Calculated properties

crystal; space group; theory; remark; result
TaNb5Fe2 intermetallic; I4/mmm, tetragonal; HSE06; -; "elastic constant C44 -56.55 GPa; largest spin moment on one atom 2.796 μB"
LaScCS; R3m, rhombohedral; PET-OMat-S (machine-learned potential); -; "elastic constant C44 60.47 GPa; Poisson's ratio (Hill average) 0.315; longitudinal speed of sound in a polycrystal 5.535 km/s; transverse speed of sound in a polycrystal 2.879 km/s; elastic Debye temperature 358.1 K"
B7P2As3Sb2; R3m, rhombohedral; PET-OMAD-S+D3(BJ) (machine-learned potential); -; "elastic constant C44 82.60 GPa; Poisson's ratio (Hill average) 0.212; Vickers hardness (empirical estimate) 14.49 GPa; longitudinal speed of sound in a polycrystal 7.112 km/s; transverse speed of sound in a polycrystal 4.297 km/s; elastic Debye temperature 589.2 K"
thallium cadmium rhodium fluoride (TlCdRhF6); P312, trigonal; PET-MAD-S 1.6 (machine-learned potential); -; "elastic constant C44 11.19 GPa; Poisson's ratio (Hill average) 0.375; longitudinal speed of sound in a polycrystal 2.965 km/s; transverse speed of sound in a polycrystal 1.325 km/s; elastic Debye temperature 168.6 K"
W3VGeSi7; P4mm, tetragonal; PET-MAD-S 1.6 (machine-learned potential); -; "elastic constant C44 192.0 GPa; Poisson's ratio (Hill average) 0.160; longitudinal speed of sound in a polycrystal 6.806 km/s; transverse speed of sound in a polycrystal 4.331 km/s; elastic Debye temperature 598.0 K"
GaAl3SbAs3; P3m1; PET-OMat-S+D3(BJ) (machine-learned potential); -; "elastic constant C44 28.40 GPa; Poisson's ratio (Hill average) 0.279; Vickers hardness (empirical estimate) 5.061 GPa; longitudinal speed of sound in a polycrystal 5.082 km/s; transverse speed of sound in a polycrystal 2.812 km/s; elastic Debye temperature 321.8 K"
cesium strontium bismuth bromide (CsSrBiBr6); P312, trigonal; PET-OMat-S+D3(BJ) (machine-learned potential); -; "elastic constant C44 4.57 GPa; Poisson's ratio (Hill average) 0.348; longitudinal speed of sound in a polycrystal 1.917 km/s; transverse speed of sound in a polycrystal 0.924 km/s; elastic Debye temperature 88.47 K"
LaMgAg; I4/mmm; PET-MAD-S 1.6 (machine-learned potential); doubtful: it relaxed to a cell whose proportions differ from the given one's by over 8%; "elastic constant C44 20.14 GPa; Poisson's ratio (Hill average) 0.328; longitudinal speed of sound in a polycrystal 3.537 km/s; transverse speed of sound in a polycrystal 1.791 km/s; elastic Debye temperature 201.7 K"
tungsten titanium nitride (WTi3N4); P3m1, trigonal; PET-OMat-S (machine-learned potential); -; "elastic constant C44 34.97 GPa; Poisson's ratio (Hill average) 0.406; longitudinal speed of sound in a polycrystal 6.463 km/s; transverse speed of sound in a polycrystal 2.571 km/s; elastic Debye temperature 376.7 K"
lanthanum aluminum carbide (LaAl2C2); P-3m1, trigonal; PET-MAD-S 1.6 (machine-learned potential); -; "elastic constant C44 124.5 GPa; Poisson's ratio (Hill average) 0.167; longitudinal speed of sound in a polycrystal 7.288 km/s; transverse speed of sound in a polycrystal 4.609 km/s; elastic Debye temperature 622.7 K"
GaPSiTe; P3m1; rev-vdW-DF2; -; "elastic constant C44 11.85 GPa; Poisson's ratio (Hill average) 0.236"
rubidium sodium telluride (RbNaTe); P4/nmm, tetragonal; PET-OMat-S (machine-learned potential); -; "elastic constant C44 7.61 GPa; Poisson's ratio (Hill average) 0.269; longitudinal speed of sound in a polycrystal 2.787 km/s; transverse speed of sound in a polycrystal 1.567 km/s; elastic Debye temperature 153.8 K"
YIrPO; P4/nmm, tetragonal; SevenNet-l3i5 (machine-learned potential); -; "elastic constant C44 34.03 GPa; Poisson's ratio (Hill average) 0.309; longitudinal speed of sound in a polycrystal 4.497 km/s; transverse speed of sound in a polycrystal 2.365 km/s; elastic Debye temperature 315.1 K"
scandium molybdenum silicide (ScMo2Si2); P4/mbm, tetragonal; PET-MAD-S 1.6 (machine-learned potential); -; "elastic constant C44 105.6 GPa; Poisson's ratio (Hill average) 0.256; longitudinal speed of sound in a polycrystal 6.958 km/s; transverse speed of sound in a polycrystal 3.986 km/s; elastic Debye temperature 532.3 K"
Ta8In intermetallic; I4/mmm, tetragonal; PET-OMat-S (machine-learned potential); -; "elastic constant C44 85.46 GPa; Poisson's ratio (Hill average) 0.349; longitudinal speed of sound in a polycrystal 3.972 km/s; transverse speed of sound in a polycrystal 1.912 km/s; elastic Debye temperature 241.1 K"
cesium gold sulfide (CsAuS2); P4/mbm, tetragonal; PET-MAD-S 1.6+D3(BJ) (machine-learned potential); -; "elastic constant C44 14.64 GPa; Poisson's ratio (Hill average) 0.288; longitudinal speed of sound in a polycrystal 2.966 km/s; transverse speed of sound in a polycrystal 1.618 km/s; elastic Debye temperature 175.5 K"
YCuOTe; P4/nmm, tetragonal; PET-OMat-S (machine-learned potential); -; "elastic constant C44 13.23 GPa; Poisson's ratio (Hill average) 0.337; longitudinal speed of sound in a polycrystal 4.074 km/s; transverse speed of sound in a polycrystal 2.022 km/s; elastic Debye temperature 253.8 K"
CsKNa2Te2; P4mm; PET-OMat-S (machine-learned potential); -; "elastic constant C44 6.18 GPa; Poisson's ratio (Hill average) 0.293; longitudinal speed of sound in a polycrystal 2.719 km/s; transverse speed of sound in a polycrystal 1.472 km/s; elastic Debye temperature 144.2 K"
InAl3B2As6; P3m1, trigonal; PBEsol; -; "elastic constant C44 32.47 GPa; Poisson's ratio (Hill average) 0.284; Vickers hardness (empirical estimate) 5.864 GPa; longitudinal speed of sound in a polycrystal 5.335 km/s; transverse speed of sound in a polycrystal 2.929 km/s; elastic Debye temperature 355.8 K"
LaGaAl intermetallic; P63/mmc, hexagonal; PET-OMat-S (machine-learned potential); -; "elastic constant C44 54.24 GPa; Poisson's ratio (Hill average) 0.193; longitudinal speed of sound in a polycrystal 4.912 km/s; transverse speed of sound in a polycrystal 3.030 km/s; elastic Debye temperature 342.0 K"
HfTi2Ru3 intermetallic; P4/mmm, tetragonal; PET-OMAD-S (machine-learned potential); -; "elastic constant C44 78.08 GPa; Poisson's ratio (Hill average) 0.290; longitudinal speed of sound in a polycrystal 5.575 km/s; transverse speed of sound in a polycrystal 3.030 km/s; elastic Debye temperature 408.8 K"
MgCaSe2; R3m; PET-OMat-S (machine-learned potential); -; "elastic constant C44 2.52 GPa; Poisson's ratio (Hill average) 0.423"
Y5Co4Cu; P4/mmm; PET-OMat-S (machine-learned potential); -; "elastic constant C44 33.46 GPa; Poisson's ratio (Hill average) 0.300; longitudinal speed of sound in a polycrystal 4.542 km/s; transverse speed of sound in a polycrystal 2.426 km/s; elastic Debye temperature 301.3 K"
magnesium cadmium selenide (MgCd2Se3); P-3m1, trigonal; PET-OMAD-S (machine-learned potential); -; "elastic constant C44 36.67 GPa; Poisson's ratio (Hill average) 0.288; longitudinal speed of sound in a polycrystal 4.241 km/s; transverse speed of sound in a polycrystal 2.313 km/s; elastic Debye temperature 275.4 K"